Relaxed structures from a DFT study of interstitial O in amorphous In-Ga oxide (In:Ga = 2:1)

They can include metastable forms and reference structures, such as a clean host or a free molecule. Learned potentials proposed many of the starting structures, and made any amorphous part.

A periodic cell (Ga24In48O109), relaxed in r2SCAN:
181
Lattice="13.2038 0 0 0 13.2038 0 0 0 13.2038" pbc="T T T"
O 12.107 0.383 0.039
In 2.357 1.446 0.025
O 11.022 3.047 0.036
In 4.023 5.515 0.044
In 7.18 9.068 0.113
O 0.1 5.672 0.197
In 7.628 5.425 0.268
O 8.963 0.583 0.449
In 5.774 2.448 0.403
O 10.064 5.594 0.623
Ga 4.657 10.871 0.583
O 2.863 10.378 0.689
O 5.699 4.445 0.761
In 10.22 7.644 0.848
In 12.466 10.13 0.855
Ga 12.287 1.989 0.979
O 8.302 3.515 0.998
In 10.505 12.581 1.097
O 12.128 8.16 1.238
Ga 1.848 11.866 1.181
Ga 2.821 8.622 1.26
O 6.423 0.703 1.487
O 3.205 2.807 1.507
O 6.683 6.522 1.922
O 2.484 0.2 2.001
In 0.028 6.559 2.02
O 4.419 2.172 2.05
O 3.69 5.375 2.136
In 10.029 4.167 2.19
O 0.599 11.074 2.242
O 7.277 9.353 2.251
O 11.079 10.871 2.277
O 5.001 11.25 2.362
O 11.785 0.548 2.493
O 1.453 8.105 2.452
O 11.887 3.026 2.553
O 4.102 8.452 2.588
In 8.062 1.005 2.738
Ga 5.579 5.223 2.686
O 8.934 12.373 2.69
In 4.73 0.055 2.771
O 9.582 8.18 2.822
In 9.095 10.342 2.918
Ga 2.654 3.912 2.98
O 11.648 5.588 2.963
Ga 7.868 7.414 3.011
O 1.373 5.337 3.317
O 8.798 5.674 3.44
O 9.427 2.377 3.456
O 1.354 2.623 3.482
O 6.613 3.969 3.598
In 3.064 6.898 3.618
In 12.411 12.082 3.632
Ga 1.983 0.939 3.739
In 5.524 9.609 3.676
Ga 11.094 1.651 3.876
In 13.027 4.038 4.126
In 0.864 9.302 4.136
O 6.288 0.697 4.179
O 4.876 6.097 4.235
O 3.765 3.521 4.433
O 3.528 0.282 4.527
In 10.584 6.517 4.529
O 7.03 8.078 4.566
In 5.622 2.593 4.812
O 12.335 7.95 4.843
O 0.798 13.173 4.765
Ga 7.974 4.583 4.855
O 9.691 10.389 4.934
O 12.602 10.509 4.904
O 11.205 0.026 5.015
O 2.452 10.331 5.028
O 6.659 10.966 4.971
O 1.967 7.702 5.221
O 12.006 2.536 5.302
Ga 11.228 9.336 5.54
O 12.115 5.331 5.568
Ga 5.68 6.958 5.622
O 4.763 8.597 5.614
Ga 6.773 12.704 5.593
O 9.54 4.998 5.774
O 8.401 0.34 5.875
O 7.447 3.031 5.904
In 7.944 9.486 5.9
O 9.792 7.937 5.994
O 7.084 5.806 6.127
In 0.42 6.614 6.147
In 2.443 12.184 6.091
O 1.331 4.567 6.173
In 3.337 4.21 6.339
In 9.96 12.172 6.331
In 12.698 0.732 6.444
Ga 3.134 9.095 6.351
In 11.034 3.941 6.821
O 4.893 2.833 6.862
O 4.605 5.793 6.939
Ga 8.326 1.843 7.108
O 11.211 10.211 7.186
O 5.937 13.089 7.232
O 8.478 11.042 7.313
O 3.021 0.575 7.42
In 8.794 6.579 7.39
O 3.304 10.675 7.415
O 10.094 2.239 7.517
O 0.737 12.361 7.457
Ga 4.682 1.162 7.728
In 6.223 4.468 7.729
O 7.686 8.455 7.747
O 0.563 1.941 7.766
O 2.646 7.987 7.808
Ga 0.908 3.735 7.868
O 11.292 12.947 7.861
O 13.136 7.242 8.027
O 12.516 4.401 8.285
O 10.064 5.162 8.332
O 7.485 3.04 8.545
O 2.599 4.206 8.523
In 9.689 9.583 8.497
O 8.33 0.543 8.647
In 12.536 11.244 8.553
In 3.742 6.39 8.76
In 7.223 11.925 8.812
O 7.426 5.794 8.895
In 1.551 0.489 8.996
Ga 1.238 8.07 9.069
O 5.729 10.431 9.051
Ga 3.91 10.715 9.108
O 10.092 7.685 9.214
In 10.398 1.113 9.305
In 11.752 6.104 9.278
Ga 6.77 8.874 9.361
O 4.897 1.69 9.532
O 0.612 9.742 9.543
O 5.253 7.68 9.619
O 5.016 4.846 9.658
In 8.827 4.441 9.855
O 8.245 10.309 9.908
O 11.111 10.378 9.912
O 3.13 12.333 9.909
In 7.159 1.669 10.059
In 3.579 3.345 10.327
O 2.398 7.065 10.258
O 0.152 12.37 10.334
O 1.858 1.994 10.525
Ga 6.351 6.16 10.526
O 12.138 1.552 10.55
O 9.253 2.525 10.576
O 3.264 9.858 10.617
O 6.567 12.857 10.647
O 12.936 7.172 10.692
O 7.549 7.814 10.732
O 10.199 12.912 10.895
O 13.018 4.427 11.005
O 10.257 5.749 11.006
Ga 9.351 7.442 10.973
In 4.531 0.123 11.079
In 12.272 9.078 11.07
Ga 0.225 2.656 11.214
In 1.639 11.079 11.188
O 7.48 4.905 11.449
In 9.63 10.909 11.413
In 4.087 8.18 11.458
Ga 11.978 13.074 11.487
In 1.23 5.976 11.682
O 2.807 4.563 11.886
O 10.369 8.64 12.009
O 7.056 1.771 12.14
O 5.348 6.613 12.088
O 4.145 1.897 12.208
O 0.499 9.806 12.412
In 11.561 4.931 12.489
In 9.13 2.374 12.643
O 11.247 11.245 12.722
O 1.908 12.628 12.703
O 5.236 9.399 12.886
O 8.113 10.937 12.924
O 5.045 12.406 12.909
In 7.179 12.835 12.869
O 0.588 2.476 13.111
O 2.82 7.388 13.093
O 8.345 7.433 13.165

A periodic cell (Ga24In48O109), relaxed in HSE06:
181
Lattice="13.2038 0 0 0 13.2038 0 0 0 13.2038" pbc="T T T"
O 12.083 0.359 0.014
In 4.031 5.528 0.049
O 8.321 7.457 0.02
In 2.346 1.425 0.059
O 0.104 5.709 0.166
In 7.192 9.107 0.152
In 7.602 5.451 0.262
O 8.956 0.591 0.417
In 5.731 2.44 0.397
O 10.12 5.612 0.614
Ga 4.655 10.883 0.589
O 2.869 10.377 0.714
O 5.694 4.434 0.756
In 10.222 7.648 0.83
Ga 12.258 1.975 0.939
In 12.437 10.13 0.866
O 8.336 3.582 0.978
In 10.478 12.575 1.089
Ga 1.833 11.857 1.17
O 12.121 8.168 1.255
Ga 2.827 8.627 1.29
O 6.415 0.723 1.498
O 3.192 2.775 1.547
O 6.688 6.508 1.95
O 2.462 0.19 1.997
O 4.395 2.155 2.046
In 0.025 6.557 2
O 3.698 5.364 2.141
In 10.027 4.193 2.181
O 0.57 11.09 2.212
O 7.275 9.379 2.276
O 11.065 10.887 2.298
O 4.998 11.262 2.369
O 11.768 0.536 2.473
O 11.863 3.021 2.511
O 1.449 8.094 2.47
O 4.091 8.461 2.628
O 8.889 12.35 2.644
In 8.045 0.978 2.749
Ga 5.574 5.224 2.701
In 4.723 0.056 2.793
O 9.573 8.19 2.796
In 9.108 10.336 2.936
Ga 2.656 3.9 3.007
O 11.665 5.586 2.969
Ga 7.881 7.414 3.017
O 1.366 5.314 3.294
O 9.415 2.35 3.415
O 1.355 2.611 3.514
O 8.823 5.675 3.454
O 6.614 3.987 3.619
In 3.056 6.885 3.619
In 12.401 12.069 3.621
Ga 1.961 0.914 3.739
In 5.536 9.614 3.677
Ga 11.077 1.636 3.85
In 13.008 4.016 4.087
O 6.27 0.704 4.199
O 4.86 6.097 4.247
In 0.849 9.25 4.181
O 3.495 0.233 4.518
O 3.78 3.515 4.45
In 10.606 6.496 4.547
O 7.036 8.082 4.57
In 5.646 2.611 4.83
O 0.775 13.154 4.763
Ga 7.98 4.597 4.87
O 12.333 7.924 4.887
O 12.571 10.472 4.859
O 11.193 0.008 5.001
O 9.667 10.381 4.952
O 6.638 10.968 4.998
O 2.399 10.304 5.085
O 1.966 7.661 5.225
O 11.982 2.521 5.271
O 12.133 5.289 5.554
Ga 5.681 6.959 5.618
O 4.772 8.6 5.624
Ga 11.213 9.321 5.551
Ga 6.76 12.707 5.614
O 9.549 5.004 5.786
O 8.392 0.334 5.891
O 7.465 3.032 5.901
In 7.928 9.496 5.913
O 9.796 7.922 5.984
O 7.084 5.81 6.137
In 0.426 6.573 6.145
In 2.437 12.17 6.105
O 1.361 4.568 6.178
In 9.954 12.172 6.33
In 12.69 0.722 6.421
In 3.357 4.221 6.35
Ga 3.152 9.099 6.375
In 11.036 3.934 6.818
O 4.905 2.839 6.868
O 4.613 5.796 6.956
Ga 8.323 1.847 7.116
O 11.213 10.214 7.188
O 8.481 11.049 7.322
O 5.941 13.105 7.252
O 3.034 0.559 7.422
In 8.806 6.582 7.39
O 3.34 10.684 7.426
O 10.085 2.252 7.53
O 0.734 12.358 7.46
Ga 4.682 1.173 7.742
O 0.57 1.928 7.723
Ga 0.917 3.719 7.847
In 6.222 4.483 7.751
O 2.661 7.999 7.824
O 7.705 8.464 7.75
O 11.29 12.951 7.842
O 13.165 7.211 8.016
O 12.526 4.39 8.267
O 10.073 5.163 8.331
O 7.469 3.04 8.548
O 2.602 4.191 8.513
In 9.699 9.592 8.496
In 12.532 11.249 8.556
O 8.326 0.553 8.659
In 3.772 6.426 8.77
In 7.23 11.935 8.823
O 7.443 5.791 8.892
In 1.557 0.495 8.973
Ga 1.236 8.061 9.075
O 5.748 10.441 9.078
Ga 3.926 10.723 9.125
O 10.114 7.687 9.175
In 10.387 1.116 9.295
In 11.772 6.095 9.256
Ga 6.795 8.884 9.37
O 4.884 1.71 9.544
O 0.611 9.741 9.536
O 5.274 7.698 9.642
O 5.016 4.867 9.656
In 8.837 4.441 9.849
O 8.266 10.318 9.902
O 11.12 10.366 9.917
O 3.14 12.338 9.919
In 7.155 1.68 10.066
In 3.565 3.365 10.308
O 2.417 7.069 10.263
O 0.161 12.383 10.321
O 12.14 1.577 10.517
O 1.853 2.014 10.473
Ga 6.369 6.176 10.53
O 9.23 2.526 10.582
O 3.269 9.866 10.631
O 6.559 12.886 10.642
O 12.966 7.181 10.652
O 7.588 7.806 10.717
Ga 9.386 7.43 10.922
O 10.241 12.895 10.858
O 13.039 4.431 11.004
O 10.286 5.741 10.978
In 4.527 0.136 11.084
In 12.278 9.068 11.066
Ga 0.239 2.661 11.194
In 1.634 11.083 11.178
O 7.507 4.937 11.446
In 9.633 10.919 11.405
Ga 11.996 13.124 11.449
In 4.102 8.196 11.481
In 1.241 5.969 11.659
O 2.83 4.58 11.881
O 10.389 8.59 11.991
O 7.032 1.794 12.146
O 5.351 6.615 12.088
O 4.11 1.878 12.227
O 0.457 9.856 12.403
In 11.574 4.931 12.475
In 9.109 2.398 12.649
O 1.914 12.619 12.7
O 11.156 11.194 12.785
O 5.25 9.405 12.913
O 8.084 10.955 12.88
O 5.057 12.402 12.898
In 7.17 12.854 12.872
O 0.583 2.438 13.088
O 2.853 7.406 13.115
O 11.029 3.038 13.174

A periodic cell (Ga24In48O109, charge -1, net moment 1 μB), relaxed in r2SCAN:
181
Lattice="13.2038 0 0 0 13.2038 0 0 0 13.2038" pbc="T T T"
In 3.968 5.533 0.051
O 8.283 7.455 0.122
In 7.114 9.162 0.117
In 2.323 1.316 0.201
O 10.991 3.126 0.163
In 7.329 5.534 0.197
O 0.213 5.672 0.181
In 5.431 2.375 0.374
O 8.864 0.711 0.486
O 2.754 10.357 0.609
Ga 4.486 11.085 0.623
O 5.581 4.377 0.816
O 10.474 5.781 0.789
In 10.192 7.819 0.839
In 12.529 10.205 0.792
O 8.358 3.83 0.905
Ga 12.36 1.946 1.019
In 10.408 12.604 1.015
O 12.114 8.265 1.229
Ga 2.877 8.655 1.227
Ga 1.791 11.989 1.212
O 3.488 12.777 1.236
O 6.273 0.828 1.519
O 3.659 2.304 1.629
O 1.127 0.522 1.901
In 0.017 6.66 1.948
O 6.535 6.52 1.971
In 10.044 4.154 2.127
O 3.54 5.219 2.15
O 7.33 9.283 2.246
O 11.044 10.918 2.188
O 0.609 11.024 2.293
O 1.459 8.191 2.376
O 5.215 11.135 2.354
O 11.557 0.589 2.453
O 11.967 3.062 2.61
O 4.088 8.343 2.592
O 8.795 12.347 2.58
In 8.018 1.013 2.678
Ga 5.511 5.199 2.749
Ga 3.036 3.539 2.819
O 11.508 5.714 2.814
In 4.768 13.127 2.823
Ga 7.838 7.421 2.941
O 9.598 8.182 2.884
In 9.091 10.355 2.904
O 9.376 2.426 3.385
O 8.767 5.701 3.411
O 1.506 2.785 3.466
O 1.105 5.698 3.493
In 12.377 12.17 3.547
Ga 1.756 0.955 3.575
O 6.617 3.97 3.602
In 2.91 6.862 3.59
In 5.522 9.531 3.648
Ga 11.045 1.714 3.868
In 0.893 9.445 4.009
In 13.175 4.029 4.144
O 6.274 0.631 4.213
O 3.314 0.239 4.281
O 4.716 6.027 4.271
O 3.946 3.362 4.418
In 10.5 6.639 4.472
O 7.004 8.024 4.543
O 0.686 0.065 4.785
Ga 7.982 4.636 4.832
O 12.254 8.006 4.78
O 12.6 10.589 4.845
In 5.79 2.546 4.894
O 2.499 10.426 4.932
O 9.687 10.425 4.909
O 11.15 0.072 4.985
O 6.676 10.924 4.976
O 1.932 7.862 5.214
O 11.995 2.579 5.289
O 12.065 5.361 5.388
Ga 11.246 9.42 5.485
Ga 5.62 6.939 5.588
O 4.765 8.608 5.581
Ga 6.815 12.644 5.613
O 9.521 5.112 5.785
O 8.408 0.347 5.862
O 7.582 3.041 5.879
In 7.939 9.45 5.882
In 0.384 6.652 5.971
O 9.733 8.001 6.024
In 2.392 12.248 6.004
O 1.359 4.559 6.076
O 7.032 5.788 6.109
In 3.384 4.216 6.235
Ga 3.13 9.158 6.271
In 9.961 12.178 6.314
In 12.636 0.765 6.435
In 11.028 3.988 6.75
O 4.956 2.859 6.878
O 4.588 5.81 6.937
Ga 8.384 1.85 7.113
O 11.206 10.236 7.153
O 5.947 13.085 7.223
O 3.038 0.612 7.328
O 8.466 11.048 7.288
In 8.784 6.584 7.38
O 3.287 10.727 7.351
O 0.727 12.375 7.416
O 10.145 2.276 7.514
Ga 4.695 1.168 7.71
O 0.57 1.956 7.697
Ga 0.947 3.737 7.795
In 6.207 4.503 7.761
O 2.757 8.062 7.783
O 7.67 8.463 7.767
O 11.275 12.956 7.843
O 0.002 7.216 7.939
O 12.553 4.451 8.144
O 10.086 5.167 8.34
O 2.629 4.233 8.436
In 9.676 9.57 8.447
O 7.516 3.09 8.536
In 12.529 11.257 8.524
O 8.357 0.592 8.614
In 3.726 6.403 8.754
In 7.237 11.953 8.789
In 1.552 0.483 8.929
O 7.436 5.833 8.889
Ga 1.297 8.122 8.93
O 5.713 10.454 9.057
Ga 3.881 10.713 9.054
In 11.798 6.092 9.217
O 10.116 7.678 9.199
In 10.405 1.126 9.311
Ga 6.777 8.91 9.388
O 4.906 1.711 9.496
O 0.574 9.714 9.47
O 5.006 4.874 9.651
O 5.254 7.688 9.686
In 8.834 4.465 9.859
O 8.231 10.305 9.881
O 11.087 10.357 9.863
O 3.125 12.34 9.855
In 7.173 1.739 10.067
O 2.341 7.09 10.193
O 1.818 2.056 10.332
In 3.548 3.328 10.279
O 0.124 12.344 10.265
O 12.139 1.535 10.52
Ga 6.334 6.181 10.512
O 9.237 2.543 10.605
O 3.223 9.838 10.553
O 6.648 12.952 10.563
O 12.806 7.089 10.741
O 7.562 7.827 10.771
O 13.024 4.405 10.944
Ga 9.368 7.434 10.936
O 10.179 12.899 10.861
In 4.56 0.105 11.004
In 12.25 9.04 10.992
O 10.198 5.728 11.087
Ga 0.249 2.623 11.182
In 1.616 11.066 11.197
O 7.429 4.902 11.41
In 9.639 10.897 11.375
In 4.129 8.248 11.511
Ga 11.981 13.041 11.472
In 1.237 5.988 11.616
O 2.838 4.596 11.819
O 10.312 8.673 11.984
O 3.978 1.826 12.1
O 6.944 1.87 12.172
O 5.418 6.601 12.172
O 0.464 9.716 12.327
In 11.658 4.929 12.475
O 11.3 11.29 12.645
O 5.274 12.183 12.599
O 1.573 12.592 12.647
In 9.061 2.512 12.67
In 7.202 12.895 12.81
O 8.181 10.977 12.929
O 0.6 2.468 13.046
O 5.137 9.434 13.003
O 2.85 7.378 13.065
O 11.906 0.487 13.178

A periodic cell (Ga24In48O109, charge -1, net moment 1 μB), relaxed in HSE06:
181
Lattice="13.2038 0 0 0 13.2038 0 0 0 13.2038" pbc="T T T"
In 3.971 5.533 0.041
O 10.978 3.134 0.136
O 0.201 5.71 0.126
O 8.276 7.477 0.147
In 2.318 1.298 0.227
In 7.314 5.553 0.187
In 7.139 9.195 0.155
In 5.409 2.372 0.378
O 8.854 0.708 0.466
O 2.781 10.348 0.632
Ga 4.502 11.096 0.638
O 5.582 4.376 0.794
O 10.512 5.78 0.805
In 10.196 7.8 0.835
In 12.51 10.21 0.793
O 8.372 3.868 0.882
Ga 12.329 1.965 0.993
In 10.405 12.616 1.02
O 12.106 8.274 1.23
Ga 2.889 8.651 1.25
Ga 1.81 11.97 1.225
O 3.506 12.765 1.263
O 6.261 0.854 1.545
O 3.639 2.319 1.621
O 1.158 0.49 1.92
In 0.023 6.659 1.907
O 6.551 6.514 1.981
In 10.033 4.161 2.121
O 3.564 5.209 2.148
O 11.042 10.936 2.19
O 7.347 9.304 2.269
O 0.603 11.008 2.281
O 11.579 0.587 2.449
O 1.457 8.179 2.38
O 5.22 11.129 2.376
O 11.949 3.075 2.594
O 4.079 8.345 2.627
O 8.793 12.341 2.562
In 8.01 0.994 2.67
Ga 3.034 3.537 2.833
Ga 5.507 5.209 2.752
O 11.505 5.744 2.786
In 4.778 13.111 2.846
Ga 7.844 7.429 2.947
O 9.596 8.183 2.872
In 9.114 10.358 2.917
O 9.377 2.397 3.342
O 1.112 5.649 3.411
O 8.783 5.698 3.426
O 1.515 2.761 3.489
In 12.389 12.163 3.542
Ga 1.767 0.933 3.592
O 6.61 3.994 3.621
In 2.893 6.843 3.586
In 5.53 9.527 3.662
Ga 11.044 1.705 3.854
In 0.886 9.423 4.014
In 13.181 4.011 4.128
O 6.271 0.638 4.233
O 3.316 0.203 4.294
O 4.701 6.034 4.271
O 3.95 3.363 4.431
In 10.501 6.637 4.477
O 7 8.03 4.547
O 0.689 0.044 4.796
Ga 7.979 4.654 4.85
O 12.228 7.987 4.812
O 12.58 10.558 4.805
In 5.802 2.56 4.896
O 9.676 10.425 4.92
O 11.154 0.06 4.978
O 2.451 10.405 4.979
O 6.667 10.926 5.007
O 1.909 7.827 5.198
O 11.982 2.569 5.275
O 12.071 5.339 5.353
Ga 11.235 9.415 5.497
Ga 5.609 6.936 5.584
O 4.759 8.605 5.587
Ga 6.812 12.65 5.632
O 9.524 5.131 5.799
O 8.407 0.343 5.887
O 7.596 3.041 5.871
In 7.935 9.458 5.892
In 0.365 6.636 5.973
O 9.715 8.004 6.02
In 2.392 12.232 6.029
O 1.371 4.566 6.066
O 7.021 5.792 6.119
In 3.388 4.213 6.248
Ga 3.129 9.152 6.282
In 9.961 12.182 6.315
In 12.638 0.757 6.425
In 11.024 3.99 6.741
O 4.965 2.859 6.876
O 4.581 5.806 6.945
Ga 8.382 1.859 7.123
O 11.209 10.246 7.157
O 5.953 13.095 7.241
O 3.049 0.594 7.341
O 8.476 11.055 7.299
In 8.781 6.594 7.385
O 3.306 10.719 7.367
O 0.728 12.372 7.434
O 10.136 2.296 7.532
Ga 4.698 1.175 7.72
O 0.57 1.948 7.676
Ga 0.94 3.729 7.772
In 6.196 4.512 7.775
O 2.739 8.052 7.774
O 7.671 8.474 7.768
O 11.277 12.963 7.832
O 13.19 7.217 7.919
O 12.554 4.463 8.117
O 10.081 5.171 8.34
O 2.624 4.201 8.418
In 9.683 9.583 8.448
O 7.495 3.092 8.539
In 12.528 11.262 8.536
O 8.353 0.604 8.629
In 3.746 6.436 8.758
In 7.245 11.96 8.799
In 1.559 0.486 8.92
O 7.438 5.829 8.881
Ga 1.279 8.107 8.923
O 5.726 10.465 9.08
Ga 3.891 10.716 9.073
In 11.787 6.102 9.184
O 10.112 7.685 9.173
In 10.399 1.128 9.307
Ga 6.791 8.921 9.391
O 4.892 1.726 9.505
O 0.571 9.706 9.463
O 4.996 4.892 9.643
O 5.256 7.707 9.703
In 8.834 4.469 9.856
O 8.249 10.315 9.878
O 11.097 10.342 9.868
O 3.135 12.34 9.871
In 7.166 1.747 10.071
O 2.324 7.066 10.166
O 1.811 2.055 10.315
In 3.533 3.335 10.26
O 0.126 12.341 10.276
O 12.131 1.531 10.511
Ga 6.343 6.195 10.51
O 9.218 2.551 10.614
O 3.226 9.837 10.57
O 6.633 12.968 10.558
O 12.813 7.086 10.692
O 7.58 7.823 10.751
O 10.191 12.882 10.832
O 13.02 4.382 10.948
Ga 9.382 7.436 10.911
In 4.553 0.117 11.016
In 12.261 9.027 10.987
O 10.206 5.733 11.07
Ga 0.247 2.605 11.181
In 1.615 11.068 11.201
O 7.443 4.928 11.404
In 9.652 10.894 11.373
In 4.16 8.273 11.541
Ga 11.97 13.046 11.464
In 1.227 5.952 11.564
O 2.849 4.604 11.804
O 10.327 8.653 11.975
O 3.96 1.813 12.115
O 6.927 1.873 12.174
O 5.422 6.601 12.169
O 0.437 9.747 12.322
In 11.647 4.933 12.458
O 5.278 12.208 12.614
In 9.039 2.521 12.674
O 11.27 11.297 12.668
O 1.607 12.576 12.662
In 7.202 12.903 12.786
O 8.175 10.99 12.899
O 0.596 2.441 13.044
O 5.177 9.458 13.008
O 2.896 7.393 13.079
O 11.884 0.495 13.168

A periodic cell (Ga24In48O109, charge -2), relaxed in r2SCAN:
181
Lattice="13.2038 0 0 0 13.2038 0 0 0 13.2038" pbc="T T T"
In 4.037 5.562 0.038
O 8.21 7.537 0.075
In 2.372 1.356 0.198
O 11.027 3.065 0.163
O 0.072 5.743 0.187
In 7.028 9.184 0.179
In 7.604 5.465 0.289
O 8.874 0.644 0.447
In 5.487 2.426 0.381
O 10.02 5.648 0.542
O 2.698 10.386 0.621
Ga 4.425 11.108 0.638
O 5.668 4.427 0.776
In 10.14 7.696 0.795
In 12.48 10.142 0.843
O 8.316 3.576 1.028
In 10.402 12.55 1.024
Ga 12.471 1.833 1.054
O 12.044 8.192 1.213
Ga 2.836 8.673 1.217
Ga 1.724 12.033 1.189
O 3.422 12.813 1.273
O 6.273 0.833 1.505
O 3.693 2.341 1.642
O 1.058 0.624 1.867
O 6.604 6.513 1.954
In 13.166 6.644 2.024
In 10.121 4.139 2.09
O 3.593 5.225 2.136
O 7.286 9.307 2.298
O 11.036 10.882 2.252
O 0.576 11.06 2.287
O 1.415 8.209 2.367
O 5.168 11.162 2.362
O 11.518 0.512 2.463
In 8.056 1.069 2.601
O 12.023 2.943 2.583
O 4.064 8.374 2.581
O 8.768 12.352 2.586
Ga 5.552 5.211 2.724
Ga 3.035 3.569 2.836
O 9.589 8.178 2.838
In 4.755 13.166 2.82
O 11.582 5.537 2.899
In 9.073 10.348 2.904
Ga 7.853 7.423 2.979
O 9.407 2.428 3.412
O 8.775 5.71 3.414
O 1.499 2.841 3.502
O 1.164 5.694 3.494
Ga 1.71 1.006 3.568
O 6.629 3.968 3.597
In 2.938 6.869 3.575
In 12.344 12.134 3.583
In 5.497 9.556 3.667
Ga 11.062 1.692 3.861
In 0.899 9.439 4.022
In 13.08 4.103 4.081
O 6.264 0.644 4.208
O 4.76 6.058 4.245
O 3.274 0.272 4.256
O 3.957 3.39 4.428
In 10.568 6.554 4.46
O 7.002 8.032 4.565
O 12.291 7.988 4.741
O 0.67 0.068 4.769
Ga 8.008 4.622 4.817
In 5.795 2.557 4.892
O 2.505 10.427 4.938
O 9.688 10.418 4.91
O 12.607 10.564 4.881
O 11.155 0.071 5.014
O 6.663 10.933 4.987
O 1.965 7.866 5.208
O 11.999 2.589 5.274
O 12.113 5.369 5.53
Ga 11.238 9.37 5.482
Ga 5.64 6.943 5.593
O 4.758 8.608 5.601
Ga 6.818 12.661 5.595
O 9.55 5.064 5.761
O 8.415 0.341 5.875
O 7.582 3.036 5.885
In 7.947 9.458 5.872
In 0.439 6.66 5.995
O 9.767 7.974 5.971
In 2.386 12.256 5.985
O 1.388 4.598 6.127
O 7.056 5.782 6.107
In 3.393 4.22 6.251
Ga 3.117 9.143 6.301
In 9.969 12.167 6.322
In 12.642 0.783 6.436
In 11.06 3.97 6.774
O 4.963 2.868 6.885
O 4.606 5.816 6.937
Ga 8.389 1.845 7.112
O 11.207 10.227 7.145
O 5.957 13.099 7.217
O 3.055 0.604 7.314
O 8.467 11.049 7.288
In 8.812 6.578 7.354
O 3.271 10.725 7.355
O 0.731 12.384 7.41
O 10.152 2.258 7.517
Ga 4.703 1.177 7.709
O 0.613 1.965 7.668
O 7.682 8.46 7.736
Ga 0.964 3.756 7.816
In 6.223 4.509 7.764
O 2.693 8.045 7.813
O 13.189 7.202 7.938
O 11.285 12.951 7.855
O 12.551 4.368 8.251
O 10.088 5.154 8.306
In 9.676 9.588 8.449
O 7.52 3.079 8.538
O 2.649 4.252 8.471
In 12.54 11.249 8.518
O 8.361 0.582 8.629
In 3.74 6.416 8.756
In 7.224 11.955 8.78
In 1.567 0.499 8.916
O 7.457 5.821 8.887
Ga 1.237 8.065 9.026
O 5.707 10.458 9.03
O 10.122 7.682 9.127
Ga 3.872 10.724 9.053
In 11.808 6.073 9.223
In 10.406 1.121 9.311
Ga 6.767 8.903 9.347
O 4.905 1.719 9.495
O 0.584 9.734 9.489
O 5.261 7.709 9.637
O 5.035 4.88 9.67
In 8.851 4.459 9.844
O 3.119 12.36 9.844
O 8.225 10.315 9.873
O 11.08 10.374 9.868
In 7.171 1.729 10.067
O 1.825 2.081 10.322
In 3.559 3.36 10.302
O 2.403 7.084 10.251
O 0.122 12.365 10.259
O 12.141 1.579 10.525
Ga 6.369 6.202 10.535
O 9.248 2.541 10.604
O 12.963 7.182 10.609
O 3.225 9.875 10.568
O 6.622 12.94 10.562
O 7.581 7.813 10.695
Ga 9.377 7.424 10.86
O 10.211 12.899 10.879
In 4.542 0.128 11.002
O 13.023 4.448 10.996
O 10.296 5.748 10.952
In 12.238 9.061 11.012
Ga 0.264 2.667 11.183
In 1.601 11.078 11.201
In 9.613 10.891 11.386
Ga 12.008 13.098 11.449
O 7.514 4.959 11.454
In 4.089 8.247 11.482
In 1.234 6.006 11.688
O 2.832 4.597 11.873
O 10.329 8.608 11.94
O 4.016 1.868 12.103
O 5.374 6.665 12.105
O 6.96 1.856 12.16
O 0.434 9.753 12.358
In 11.568 4.909 12.492
O 5.213 12.218 12.621
O 1.6 12.636 12.62
In 9.104 2.452 12.671
O 11.202 11.192 12.721
In 7.165 12.882 12.808
O 8.115 10.969 12.912
O 0.629 2.462 13.027
O 5.059 9.454 13.023
O 2.817 7.369 13.085
O 11.965 0.396 13.194
